Calculated properties

TASK gives O vacancy in the vicinity of the a-InGaZnO4/a-SiO2 interface (model no. 2) (at a depth of 1.8 Å in amorphous SiO2 from interface 2, with 1 In and 1 Si nearest neighbors) (remark: one site in one model; shallow levels aren't counted) a lowest-formation-energy charge state with the Fermi level at the valence band edge of amorphous InGaZnO4 of 2 e and a stable charge q with the Fermi energy at the amorphous InGaZnO4 conduction-band edge of 0.00 e.

HSE06 gives an O vacancy with added SH near the interface of amorphous Al2O3 on amorphous InGaZnO4 (distance from interface 1 into the amorphous Al2O3: 0.6 Å) (remark: one site in one model; shallow levels aren't counted; the passivant doesn't stay bonded at the defect; includes a wider rearrangement of the stack) a lowest-formation-energy charge state with the Fermi level at the valence band edge of amorphous InGaZnO4 of 4 e and a stable charge q with the Fermi energy at the amorphous InGaZnO4 conduction-band edge of 1 e.